Calculated properties

formula & case & theory & remark & result \\
\hline
MoF$_{6}$/SiCl$_{4}$/H$_{2}$ thermal ALD of MoSi$_{2}$ on Mo/Si-terminated tetragonal MoSi$_{2}$(110) & doses: 10 Pa for 2 s then 100 Pa for 10 s then 100 Pa for 10 s, with 5 s purges & a mean-field microkinetic model on r2SCAN+rVV10//rev-vdW-DF2 (worse than guessing on published processes) & this model missed its lab check; saturation is unsure, as dense layers rebuild the surface; no growth of MoSi2, with solid MoF3 favoured; that may be false, as this functional puts deposition too far uphill & net Mo growth per cycle (100 °C) 0.00 atoms/nm²; net Si growth per cycle (100 °C) 0.00 atoms/nm² \\
Mo$_{5}$Si$_{3}$-on-Mo$_{5}$Si$_{3}$(110) thermal ALD (Si-terminated starting surface, MoCl$_{4}$ pulse then SiH$_{3}$Cl pulse) & doses: 10 Pa for 2 s then 100 Pa for 10 s, with 5 s purges & a mean-field microkinetic model on optB88-vdW//rev-vdW-DF2 (worse than guessing on published processes) & this model missed its lab check; some by-products' volatility is assumed; self-limited growth, off the film's composition; the amount may depend on the film's assumed reach; the outcome rests on a by-product's vapour pressure, which is very unsure & net Mo growth per cycle (400 °C) 9.1 atoms/nm²; net Si growth per cycle (400 °C) 18 atoms/nm² \\
thermal ALD of Mo on Mo(110) from Mo(C6H6)2, then O2 & doses: 10 Pa for 2 s then 100 Pa for 10 s, with 5 s purges & a mean-field microkinetic model on RPBE//rev-vdW-DF2 (worse than guessing on published processes) & this model missed its lab check; the model has no sink for the precursor's carbon, so any that stays limits growth; saturation is unsure, as dense layers rebuild the surface; no growth of Mo, with solid Mo4O11 favoured; that may be false, as this functional puts deposition too far uphill; the lack of growth may be false, as a ligand can't leave in the model & net Mo growth per cycle (200 °C) 0.00 atoms/nm² \\